{"formula": "Hg1 Li1 P1 S4", "sg": "I-4, no. 82", "xc": "r²SCAN", "formation energy [eV atom⁻¹]": -0.6}
{"formula": "O1 Se1 Tl4", "sg": "P21/m, no. 11", "xc": "r2SCAN+rVV10", "formation energy [eV atom⁻¹]": -0.5}
{"formula": "BaBiAlS4", "sg": "P21/m", "xc": "r2SCAN+rVV10", "formation energy [eV atom⁻¹]": -1.4}
{"formula": "Ag3 Ca4 Ga1", "sg": "Pmm2, no. 25", "xc": "r²SCAN", "formation energy [eV atom⁻¹]": -0.3}
{"formula": "Ga1 Mn1", "sg": "C2/m, no. 12", "xc": "r²SCAN", "formation energy [eV atom⁻¹]": -0.2}
{"formula": "NaPb2ICl4", "sg": "C2/m", "xc": "r2SCAN+rVV10", "formation energy [eV atom⁻¹]": -1.5}
{"formula": "Mn5PdPt4", "sg": "Pmmm", "xc": "r²SCAN", "formation energy [eV atom⁻¹]": -0.7}
{"formula": "Au1 Mn1 Ni2", "sg": "P4/mmm, no. 123", "xc": "r²SCAN", "formation energy [eV atom⁻¹]": -0.2}